DFT results

With harmonic transition-state theory on r2SCAN+rVV10//rev-vdW-DF2, we obtain for Cl atom transfer from adsorbed SiClOH to the Si-terminated Mo5Si3(110) surface, leaving SiOH* (remark: the same calculation in rev-vdW-DF2 missed its lab check on barriers) a log10 of the forward rate coefficient in s⁻¹ at 200 °C of 3.6, a log10 of the forward rate coefficient in s⁻¹ at 300 °C of 5.2, a log10 of the forward rate coefficient in s⁻¹ at 400 °C of 6.3 and a log10(k_rev/s⁻¹) at 300 °C, per site at unit coverages of 2.5. Calculations on the decomposition CH3CCH* → CH3CC* + H* over Ni-terminated δ-Ni2Si(100), indexed with b < a < c with harmonic transition-state theory on rev-vdW-DF2 (remark: this method missed its lab check on barriers) yield a log10 of the forward rate coefficient in s⁻¹ at 200 °C of 4.1, a log10 of the forward rate coefficient in s⁻¹ at 300 °C of 5.7, a log10 of the forward rate coefficient in s⁻¹ at 400 °C of 6.9, a log10(k_rev/s⁻¹) at 300 °C, per site at unit coverages of 7.5 and a log₁₀ of the surface reaction probability per collision from the gas phase at 300 °C of 0.0. With harmonic transition-state theory on r2SCAN+rVV10//rev-vdW-DF2, we obtain for the reaction IrCl2* + H* → IrCl* + HCl* on Ir(111) (remark: the same calculation in rev-vdW-DF2 missed its lab check on barriers; a bond is so stretched that an adsorbate may be little more than its pieces) a 200 °C forward rate constant per site at unit coverages, log10(k/s⁻¹) of 0.9, a 300 °C forward rate constant per site at unit coverages, log10(k/s⁻¹) of 3.1 and a 400 °C forward rate constant per site at unit coverages, log10(k/s⁻¹) of 4.6. Calculations on *CHCHCHCHCO → *CCHCHCHCO + *H over Rh(111) with harmonic transition-state theory on optB88-vdW//rev-vdW-DF2 (remark: the same calculation in rev-vdW-DF2 missed its lab check on barriers) yield a log10 of the forward rate coefficient in s⁻¹ at 200 °C of 7.5, a log10 of the forward rate coefficient in s⁻¹ at 300 °C of 8.6, a log10 of the forward rate coefficient in s⁻¹ at 400 °C of 9.3 and a log10(k_rev/s⁻¹) at 300 °C, per site at unit coverages of 8.3. Calculations on the reaction Nb(CH3O)* → Nb* + CH3O* on Si-terminated NbSi2(10-12) with harmonic transition-state theory on r2SCAN+rVV10//rev-vdW-DF2 (remark: the same calculation in rev-vdW-DF2 missed its lab check on barriers; the surface itself rearranges; a much lower path may exist; an earlier saddle may be higher) yield a log10 of the forward rate coefficient in s⁻¹ at 200 °C of -0.4, a log10 of the forward rate coefficient in s⁻¹ at 300 °C of 1.7, a log10 of the forward rate coefficient in s⁻¹ at 400 °C of 3.1 and a log10(k_rev/s⁻¹) at 300 °C, per site at unit coverages of 5.5. Calculations on the reaction cyclo[CCHCHCHCH]* → cyclo[CCCHCHCH]* + H* on Si-terminated ZrSi2(021) (axes c < a < b) with harmonic transition-state theory on rev-vdW-DF2 (remark: this method missed its lab check on barriers) yield a log10 of the forward rate coefficient in s⁻¹ at 200 °C of 6.5, a log10 of the forward rate coefficient in s⁻¹ at 300 °C of 7.7, a log10 of the forward rate coefficient in s⁻¹ at 400 °C of 8.6 and a log10(k_rev/s⁻¹) at 300 °C, per site at unit coverages of 3.3. Calculations on the reaction Ir(C2H4)2(Cp)* → Ir(cyclo[CCHCHCHCH])(C2H4)2* + H* on Si-terminated IrSi(011) (axes b < a < c) with harmonic transition-state theory on optB88-vdW//rev-vdW-DF2 (remark: the same calculation in rev-vdW-DF2 missed its lab check on barriers; an adsorbed state has a lower form, perhaps behind a barrier) yield a log10 of the forward rate coefficient in s⁻¹ at 200 °C of 6.8, a log10 of the forward rate coefficient in s⁻¹ at 300 °C of 7.8 and a log10 of the forward rate coefficient in s⁻¹ at 400 °C of 8.5. Calculations on *SiH2Cl → *SiH2 + *Cl over Ni(111) with harmonic transition-state theory on r2SCAN+rVV10//rev-vdW-DF2 (remark: the same calculation in rev-vdW-DF2 missed its lab check on barriers) yield a log10 of the forward rate coefficient in s⁻¹ at 200 °C of 9.4, a log10 of the forward rate coefficient in s⁻¹ at 300 °C of 9.9, a log10 of the forward rate coefficient in s⁻¹ at 400 °C of 10.2 and a log10(k_rev/s⁻¹) at 300 °C, per site at unit coverages of 7.1. Calculations on the reaction H2O* → OH* + H* on Al/Sc-terminated Al3Sc(111) with harmonic transition-state theory on rev-vdW-DF2 (remark: this method missed its lab check on barriers) yield a log10 of the forward rate coefficient in s⁻¹ at 200 °C of 6.7, a log10 of the forward rate coefficient in s⁻¹ at 300 °C of 7.6, a log10 of the forward rate coefficient in s⁻¹ at 400 °C of 8.3, a log10(k_rev/s⁻¹) at 300 °C, per site at unit coverages of -2.2 and a log₁₀ of the surface reaction probability per collision from the gas phase at 300 °C of -0.9. Calculations on CH3CH2OH* → CH3CH2O* + H* on Mo(110) precovered with 5.3 Br/nm² (simulation cell of 1.12 nm² in the surface plane) with harmonic transition-state theory on RPBE//rev-vdW-DF2 (remark: the layer rearranges into a higher form than its reference, and a lower one may exist) yield a log10 of the forward rate coefficient in s⁻¹ at 200 °C of 6.1, a log10 of the forward rate coefficient in s⁻¹ at 300 °C of 7.2, a log10 of the forward rate coefficient in s⁻¹ at 400 °C of 8.0 and a log10(k_rev/s⁻¹) at 300 °C, per site at unit coverages of 1.3. Calculations on the reaction Mo((CH3)3CN)2(N(CH3)2)2* + H* → Mo((CH3)3CN)2(N(CH3)2)* + HN(CH3)2* on Mo/N-terminated β-Mo2N(001) with harmonic transition-state theory on rev-vdW-DF2 (remark: this method missed its lab check on barriers; the program warned about an electronic state; the saddle is only one stage's, and another may be higher; DFT didn't follow the whole path) yield a 200 °C forward rate constant per site at unit coverages, log10(k/s⁻¹) of -5.6, a 300 °C forward rate constant per site at unit coverages, log10(k/s⁻¹) of -2.3, a 400 °C forward rate constant per site at unit coverages, log10(k/s⁻¹) of 0.0 and a log10(k_rev/s⁻¹) at 300 °C, per site at unit coverages of -2.5. Calculations on *CHCO → *CHC + *O over Ru(10-15) with harmonic transition-state theory on optB88-vdW//rev-vdW-DF2 (remark: the same calculation in rev-vdW-DF2 missed its lab check on barriers) yield a log10 of the forward rate coefficient in s⁻¹ at 200 °C of 5.8, a log10 of the forward rate coefficient in s⁻¹ at 300 °C of 7.0, a log10 of the forward rate coefficient in s⁻¹ at 400 °C of 7.9 and a log10(k_rev/s⁻¹) at 300 °C, per site at unit coverages of -4.1. Calculations on the reaction AlClF* → AlCl* + F* on Al/Co-terminated CoAl(110) with harmonic transition-state theory on rev-vdW-DF2 (remark: this method missed its lab check on barriers) yield a log10 of the forward rate coefficient in s⁻¹ at 200 °C of 5.7, a log10 of the forward rate coefficient in s⁻¹ at 300 °C of 6.9, a log10 of the forward rate coefficient in s⁻¹ at 400 °C of 7.8 and a log10(k_rev/s⁻¹) at 300 °C, per site at unit coverages of 11.7. With harmonic transition-state theory on r2SCAN+rVV10//rev-vdW-DF2, we obtain for the reaction SiIN(CH3)2* → SiN(CH3)2* + I* on Si-terminated tetragonal MoSi2(112) (remark: the same calculation in rev-vdW-DF2 missed its lab check on barriers) a log10 of the forward rate coefficient in s⁻¹ at 200 °C of 10.3, a log10 of the forward rate coefficient in s⁻¹ at 300 °C of 10.6, a log10 of the forward rate coefficient in s⁻¹ at 400 °C of 10.9 and a log10(k_rev/s⁻¹) at 300 °C, per site at unit coverages of 10.1. Calculations on the reaction Ru(cyclo[C(CHCH3)CHCHCHCH])* → Ru* + cyclo[C(CHCH3)CHCHCHCH]* on Ru/Si-terminated CsCl-type RuSi(110) with harmonic transition-state theory on RPBE//rev-vdW-DF2 yield a log10 of the forward rate coefficient in s⁻¹ at 200 °C of -9.7, a log10 of the forward rate coefficient in s⁻¹ at 300 °C of -5.7, a log10 of the forward rate coefficient in s⁻¹ at 400 °C of -2.9 and a log10(k_rev/s⁻¹) at 300 °C, per site at unit coverages of 6.5. With harmonic transition-state theory on r2SCAN+rVV10//rev-vdW-DF2, we obtain for SiHCH3* → CH3* + SiH* on Si-terminated C54-TiSi2(111) (remark: the same calculation in rev-vdW-DF2 missed its lab check on barriers) a log10 of the forward rate coefficient in s⁻¹ at 200 °C of -3.9, a log10 of the forward rate coefficient in s⁻¹ at 300 °C of -1.2, a log10 of the forward rate coefficient in s⁻¹ at 400 °C of 0.7 and a log10(k_rev/s⁻¹) at 300 °C, per site at unit coverages of 2.8.